DFT results

crystal	space group	functional	size of the Pd NMR quadrupolar coupling C_Q [MHz]	frequency of the uppermost Pd NQR line [MHz]	electric field gradient V_zz at Cu [×10²¹ V/m²]	asymmetry parameter of the electric field gradient at Cu	size of the Cu NMR quadrupolar coupling C_Q [MHz]	frequency of the uppermost Cu NQR line [MHz]
BaPdCuSi2	I-4m2	r2SCAN	78.9	23.7	1.12	0.00	5.96	2.98